DFT results

At the HSE06 level, rhombohedral Gd₃AmZr₄O₁₄ (R-3m) shows a calculated least direct gap of 3.47 eV.
At the r²SCAN+U level, tetragonal Ra₂Cu₂Cm₂Ti₂O₁₁ (P4/mmm) shows a sizes of spin moments (with spin-orbit coupling, Cu) of 0.57 μB.
According to r²SCAN+U, rhombohedral SrPuBr₆ (R-3) has a site moments (Pu) of 4.05 μB and a site moments (Br) of -0.04 μB.
According to r²SCAN, RhPdCu (P4/nmm) has a reflectance (450 nm) of 68 %, a reflectance (550 nm) of 71 %, a reflectance (633 nm) of 73 % and a reflectance (650 nm) of 74 %.